Relaxed structures from a DFT study of interstitial S at the 1/2⟨111⟩ screw dislocation in Ta (Im-3m)

They can include metastable forms and reference structures, such as a clean host or a free molecule. Learned potentials proposed many of the starting structures, and made any amorphous part.

The defect in the dipole's cell (STa405), relaxed in PBEsol with the first 204 atoms held:
406
Lattice="20.1175 -20.9409 1.3583 20.1175 20.9409 -1.3583 0 0 8.5265" pbc="T T T"
Ta 15.443 8.143 -0.408
Ta 23.48 12.792 -0.355
Ta 19.458 5.823 -0.274
Ta 19.456 10.471 -0.34
Ta 19.476 1.164 -0.065
Ta 6.075 5.815 -0.018
Ta 15.485 -1.178 0.117
Ta 10.098 3.543 0.249
Ta 4.705 -1.177 0.336
Ta 10.095 8.146 0.263
Ta 11.452 -3.509 0.509
Ta 14.115 5.815 0.529
Ta 26.17 12.791 0.496
Ta 11.443 -8.153 0.598
Ta 18.118 8.146 0.607
Ta 22.138 10.472 0.596
Ta 8.746 1.156 0.714
Ta 4.737 3.485 0.741
Ta 22.138 15.115 0.682
Ta 18.129 3.491 0.756
Ta 7.401 -5.836 0.891
Ta 14.124 1.143 0.868
Ta 18.154 -1.172 1.024
Ta 8.749 5.826 1.104
Ta 18.168 -5.827 1.238
Ta 3.366 -3.504 1.169
Ta 7.351 -1.213 1.179
Ta 22.187 -12.796 1.279
Ta 18.167 -10.471 1.303
Ta 22.187 -8.145 1.292
Ta 14.141 -3.52 1.258
Ta 26.201 -10.47 1.424
Ta 14.135 -8.151 1.41
Ta 12.771 8.145 1.365
Ta 3.385 1.16 1.489
Ta 12.771 3.489 1.484
Ta 16.779 10.472 1.513
Ta 24.824 10.471 1.48
Ta 10.095 -5.832 1.634
Ta 10.096 -1.192 1.639
Ta 16.785 5.818 1.579
Ta 20.797 8.15 1.568
Ta 20.796 12.794 1.581
Ta 24.825 15.109 1.56
Ta 16.803 1.158 1.829
Ta 7.421 3.49 1.853
Ta 6.049 -3.521 2.023
Ta 16.823 -3.507 2.117
Ta 12.84 -1.213 2.105
Ta 20.849 -10.471 2.239
Ta 20.847 -5.822 2.173
Ta 11.442 5.825 2.249
Ta 24.862 -12.799 2.291
Ta 16.826 -8.151 2.261
Ta 12.789 -5.837 2.379
Ta 6.066 1.143 2.444
Ta 15.443 8.143 2.435
Ta 19.456 10.471 2.502
Ta 23.48 12.792 2.488
Ta 11.444 1.152 2.59
Ta 15.453 3.483 2.594
Ta 19.458 5.823 2.568
Ta 8.746 -8.153 2.663
Ta 8.739 -3.509 2.764
Ta 19.476 1.164 2.777
Ta 6.075 5.815 2.825
Ta 19.502 -3.498 3.03
Ta 15.485 -1.178 2.959
Ta 23.519 -15.124 3.134
Ta 10.098 3.543 3.091
Ta 10.095 8.146 3.105
Ta 19.509 -12.793 3.16
Ta 23.526 -10.471 3.228
Ta 19.508 -8.149 3.173
Ta 15.482 -5.833 3.197
Ta 4.705 -1.177 3.178
Ta 26.17 12.791 3.339
Ta 27.534 -12.796 3.361
Ta 11.443 -8.153 3.44
Ta 11.452 -3.509 3.352
Ta 14.115 5.815 3.371
Ta 18.118 8.146 3.449
Ta 22.138 10.472 3.438
Ta 22.138 15.115 3.524
Ta 8.746 1.156 3.556
Ta 4.737 3.485 3.583
Ta 18.129 3.491 3.598
Ta 7.401 -5.836 3.733
Ta 14.124 1.143 3.71
Ta 22.175 -17.45 3.944
Ta 18.154 -1.172 3.866
Ta 8.749 5.826 3.946
Ta 3.366 -3.504 4.011
Ta 7.351 -1.213 4.021
Ta 22.187 -12.796 4.121
Ta 18.167 -10.471 4.145
Ta 22.187 -8.145 4.134
Ta 18.168 -5.827 4.08
Ta 14.141 -3.52 4.1
Ta 12.771 8.145 4.207
Ta 26.201 -10.47 4.266
Ta 14.135 -8.151 4.252
Ta 3.385 1.16 4.331
Ta 12.771 3.489 4.326
Ta 24.824 10.471 4.322
Ta 16.785 5.818 4.422
Ta 20.797 8.15 4.41
Ta 16.779 10.472 4.355
Ta 20.796 12.794 4.423
Ta 24.825 15.109 4.402
Ta 10.095 -5.832 4.476
Ta 10.096 -1.192 4.481
Ta 16.803 1.158 4.671
Ta 7.421 3.49 4.695
Ta 6.049 -3.521 4.865
Ta 12.84 -1.213 4.947
Ta 20.846 -5.822 5.015
Ta 16.823 -3.507 4.959
Ta 24.862 -12.799 5.134
Ta 20.849 -10.471 5.081
Ta 16.826 -8.151 5.103
Ta 11.441 5.825 5.091
Ta 12.789 -5.837 5.221
Ta 6.066 1.143 5.286
Ta 15.443 8.143 5.277
Ta 19.456 10.471 5.344
Ta 23.48 12.792 5.33
Ta 11.444 1.152 5.432
Ta 15.453 3.483 5.436
Ta 19.458 5.823 5.41
Ta 8.746 -8.153 5.505
Ta 8.739 -3.509 5.606
Ta 19.476 1.164 5.619
Ta 6.075 5.815 5.667
Ta 15.485 -1.178 5.801
Ta 19.502 -3.498 5.872
Ta 10.098 3.543 5.934
Ta 10.094 8.146 5.947
Ta 23.519 -15.124 5.976
Ta 19.509 -12.793 6.002
Ta 19.508 -8.149 6.015
Ta 15.482 -5.833 6.039
Ta 4.705 -1.177 6.02
Ta 23.526 -10.471 6.07
Ta 27.534 -12.796 6.204
Ta 11.452 -3.509 6.194
Ta 14.115 5.815 6.213
Ta 26.17 12.791 6.181
Ta 11.443 -8.153 6.282
Ta 18.118 8.146 6.291
Ta 22.138 10.472 6.28
Ta 8.746 1.156 6.398
Ta 4.736 3.485 6.425
Ta 18.129 3.491 6.441
Ta 22.138 15.115 6.365
Ta 7.401 -5.836 6.575
Ta 14.124 1.143 6.553
Ta 18.154 -1.172 6.708
Ta 22.175 -17.45 6.786
Ta 8.749 5.826 6.788
Ta 18.168 -5.827 6.922
Ta 3.366 -3.504 6.854
Ta 14.141 -3.52 6.942
Ta 7.351 -1.213 6.863
Ta 22.187 -12.796 6.963
Ta 18.167 -10.471 6.987
Ta 22.187 -8.145 6.976
Ta 12.771 8.145 7.049
Ta 26.201 -10.47 7.108
Ta 14.135 -8.151 7.094
Ta 3.385 1.16 7.173
Ta 12.771 3.489 7.168
Ta 16.779 10.472 7.197
Ta 24.824 10.471 7.163
Ta 24.825 15.109 7.244
Ta 10.095 -5.832 7.318
Ta 10.096 -1.192 7.323
Ta 16.785 5.818 7.263
Ta 20.797 8.15 7.252
Ta 20.796 12.794 7.264
Ta 16.803 1.158 7.513
Ta 7.421 3.49 7.536
Ta 6.049 -3.521 7.707
Ta 16.823 -3.507 7.802
Ta 12.839 -1.213 7.789
Ta 20.849 -10.471 7.924
Ta 16.826 -8.151 7.946
Ta 20.847 -5.822 7.858
Ta 11.442 5.825 7.933
Ta 24.862 -12.799 7.976
Ta 12.789 -5.837 8.063
Ta 6.066 1.143 8.128
Ta 8.746 -8.153 8.347
Ta 11.444 1.152 8.274
Ta 15.453 3.483 8.277
Ta 8.739 -3.509 8.448
Ta 19.502 -3.498 8.715
Ta 23.519 -15.124 8.819
Ta 19.508 -12.793 8.845
Ta 23.526 -10.471 8.913
Ta 19.508 -8.149 8.858
Ta 15.482 -5.833 8.882
Ta 27.534 -12.796 9.046
Ta 22.175 -17.45 9.629
Ta 20.81 17.439 -1.104
Ta 11.43 10.459 -0.611
Ta 27.517 10.475 -0.523
Ta 23.476 8.156 -0.355
Ta 15.45 12.785 -0.414
Ta 19.467 15.115 -0.26
Ta 23.467 3.51 -0.2
Ta 34.313 3.569 -0.134
Ta 19.483 19.77 -0.023
Ta 23.503 -1.162 0.082
Ta 30.204 5.846 0.323
Ta 27.533 -3.494 0.394
Ta 36.933 -1.165 0.378
Ta 30.084 1.266 0.433
Ta 26.167 8.159 0.511
Ta 14.108 10.46 0.466
Ta 33.081 1.234 0.607
Ta 18.124 12.792 0.611
Ta 31.602 -1.51 0.743
Ta 26.134 3.539 0.679
Ta 22.129 5.832 0.67
Ta 31.546 -5.885 0.759
Ta 18.139 17.443 0.771
Ta 22.143 1.169 0.884
Ta 32.895 5.84 1.043
Ta 22.177 -3.491 1.145
Ta 35.597 -3.498 1.111
Ta 26.197 -1.159 1.06
Ta 18.175 -15.107 1.218
Ta 28.863 8.169 1.328
Ta 14.133 -12.782 1.414
Ta 26.186 -5.813 1.359
Ta 12.773 12.771 1.357
Ta 28.806 3.552 1.491
Ta 10.094 -10.463 1.64
Ta 30.207 -8.169 1.619
Ta 30.183 -3.608 1.621
Ta 35.646 1.193 1.566
Ta 24.801 5.849 1.567
Ta 16.798 15.118 1.579
Ta 20.797 3.498 1.714
Ta 20.809 17.44 1.74
Ta 24.801 1.178 1.805
Ta 20.832 -19.779 1.904
Ta 34.242 -5.845 1.877
Ta 20.828 -1.167 1.967
Ta 16.85 -17.425 2.086
Ta 20.85 -15.117 2.147
Ta 24.853 -3.483 2.148
S 31.462 0.355 2.145
Ta 31.556 3.528 2.065
Ta 31.557 8.165 2.103
Ta 34.256 -1.164 2.208
Ta 28.904 -1.129 2.152
Ta 11.429 10.462 2.232
Ta 16.827 -12.784 2.256
Ta 24.859 -8.142 2.304
Ta 2.037 -1.173 2.275
Ta 27.515 10.479 2.319
Ta 12.789 -10.467 2.437
Ta 38.285 1.171 2.449
Ta 27.496 5.864 2.402
Ta 15.447 12.793 2.427
Ta 28.871 -10.475 2.497
Ta 28.854 -5.841 2.471
Ta 23.473 8.16 2.488
Ta 23.459 3.515 2.642
Ta 19.465 15.116 2.583
Ta 27.399 1.222 2.664
Ta 34.296 3.555 2.71
Ta 32.898 -3.549 2.793
Ta 19.484 19.771 2.819
Ta 23.501 -1.163 2.924
Ta 19.514 -17.437 2.992
Ta 15.485 -15.095 3.188
Ta 23.521 -5.816 3.161
Ta 27.528 -3.465 3.232
Ta 36.922 -1.17 3.214
Ta 30.213 5.864 3.155
Ta 15.481 -10.468 3.267
Ta 14.107 10.465 3.308
Ta 27.527 -8.149 3.368
Ta 26.162 8.166 3.352
Ta 26.108 3.541 3.519
Ta 22.127 5.834 3.513
Ta 18.121 12.796 3.454
Ta 31.557 -5.86 3.6
Ta 29.925 1.405 3.559
Ta 18.134 17.448 3.613
Ta 22.145 1.169 3.726
Ta 33.052 1.315 3.656
Ta 35.578 -3.496 3.942
Ta 31.568 -1.288 3.867
Ta 26.177 -1.14 3.896
Ta 32.906 5.849 3.879
Ta 22.176 -3.491 3.988
Ta 18.177 -15.106 4.06
Ta 26.189 -5.811 4.201
Ta 28.864 8.173 4.167
Ta 12.771 12.778 4.197
Ta 14.131 -12.781 4.256
Ta 35.678 1.203 4.412
Ta 28.743 3.646 4.368
Ta 24.798 5.848 4.408
Ta 16.795 15.119 4.42
Ta 10.093 -10.461 4.482
Ta 30.206 -8.158 4.461
Ta 30.198 -3.576 4.454
Ta 20.796 3.498 4.558
Ta 20.808 17.441 4.581
Ta 20.837 -19.779 4.746
Ta 34.239 -5.838 4.71
Ta 24.797 1.182 4.653
Ta 20.826 -1.167 4.81
Ta 16.848 -17.416 4.928
Ta 31.538 3.534 4.926
Ta 31.56 8.165 4.944
Ta 20.85 -15.116 4.989
Ta 24.854 -3.481 4.987
Ta 28.873 -1.146 5.001
Ta 34.246 -1.141 5.047
Ta 16.824 -12.787 5.098
Ta 24.859 -8.141 5.145
Ta 2.036 -1.173 5.117
Ta 11.429 10.459 5.072
Ta 27.518 10.477 5.161
Ta 12.79 -10.465 5.28
Ta 28.872 -10.474 5.338
Ta 28.856 -5.835 5.312
Ta 38.293 1.172 5.295
Ta 27.487 5.879 5.257
Ta 23.473 8.158 5.331
Ta 15.451 12.784 5.267
Ta 19.466 15.117 5.424
Ta 27.449 1.22 5.523
Ta 23.459 3.514 5.487
Ta 32.899 -3.535 5.621
Ta 34.282 3.537 5.559
Ta 19.484 19.773 5.663
Ta 19.512 -17.439 5.833
Ta 23.497 -1.161 5.766
Ta 15.49 -15.091 6.03
Ta 23.52 -5.816 6.002
Ta 30.213 5.857 6.01
Ta 15.481 -10.468 6.11
Ta 27.527 -3.484 6.076
Ta 36.924 -1.164 6.061
Ta 14.107 10.462 6.15
Ta 27.529 -8.147 6.209
Ta 30.131 1.228 6.242
Ta 26.161 8.167 6.197
Ta 18.123 12.794 6.296
Ta 31.549 -5.855 6.439
Ta 32.985 1.23 6.394
Ta 26.133 3.53 6.366
Ta 22.126 5.833 6.356
Ta 18.14 17.445 6.457
Ta 31.552 -1.235 6.589
Ta 22.146 1.17 6.569
Ta 26.179 -1.152 6.74
Ta 32.901 5.84 6.723
Ta 22.177 -3.491 6.83
Ta 35.59 -3.494 6.781
Ta 18.176 -15.107 6.902
Ta 26.187 -5.816 7.043
Ta 28.862 8.165 7.014
Ta 12.771 12.768 7.041
Ta 14.134 -12.782 7.097
Ta 35.626 1.19 7.245
Ta 28.819 3.546 7.188
Ta 10.095 -10.462 7.325
Ta 30.206 -8.168 7.3
Ta 30.208 -3.559 7.289
Ta 24.807 5.844 7.252
Ta 16.802 15.116 7.267
Ta 20.798 3.498 7.4
Ta 24.805 1.177 7.489
Ta 20.836 -19.779 7.588
Ta 34.251 -5.861 7.55
Ta 20.829 -1.167 7.653
Ta 16.84 -17.426 7.77
Ta 20.852 -15.116 7.832
Ta 24.854 -3.483 7.835
Ta 28.87 -1.145 7.827
Ta 31.569 3.51 7.753
Ta 31.558 8.158 7.788
Ta 16.826 -12.786 7.941
Ta 34.251 -1.182 7.874
Ta 24.857 -8.143 7.989
Ta 2.037 -1.173 7.959
Ta 12.79 -10.467 8.122
Ta 28.855 -5.846 8.149
Ta 38.29 1.17 8.134
Ta 27.5 5.856 8.096
Ta 28.871 -10.476 8.18
Ta 32.948 -3.651 8.441
Ta 27.426 1.219 8.358
Ta 19.512 -17.438 8.676
Ta 23.519 -5.817 8.845
Ta 15.49 -15.092 8.87
Ta 15.481 -10.47 8.952
Ta 27.528 -8.148 9.052
